Calculated properties

1. gaseous Al(OiPr), name: isopropoxoaluminium: binary-encounter-Bethe (BEB) theory on G0W0 levels//ωB97X-D3(BJ) (remark: not checked against measurements) 70 eV total electron ionisation (EI) cross-section 13.9 Å², 100 eV total electron ionisation (EI) cross-section 13.3 Å², 200 eV total electron ionisation (EI) cross-section 10.4 Å², 500 eV total electron ionisation (EI) cross-section 6.04 Å², 1000 eV total electron ionisation (EI) cross-section 3.64 Å²
2. gaseous RhHCl, name: chlorohydridorhodium: binary-encounter-Bethe (BEB) theory on G0W0 levels//ωB97X-D3(BJ) (remark: not checked against measurements) 70 eV total electron ionisation (EI) cross-section 10.7 Å², 100 eV total electron ionisation (EI) cross-section 10.4 Å², 200 eV total electron ionisation (EI) cross-section 8.29 Å², 500 eV total electron ionisation (EI) cross-section 4.91 Å², 1000 eV total electron ionisation (EI) cross-section 2.99 Å²